DFT results

Q: What does HISS give for an O vacancy with added 2 F near the interface of SiO2 on Si0.75Ge0.25(001) strained to Si (0.3 Å from interface 1 on the Si$_{0.75}$Ge$_{0.25}$ side) (remark: one site in one model; a metastable level in HSE06; includes a wider rearrangement of the stack; the same calculation in HSE06 missed its lab check)?
A: The trap energy E$_{T}$ − E$_{V}$ for the +2/+1 transition, with respect to the Si$_{0.75}$Ge$_{0.25}$ valence band is 0.05 eV.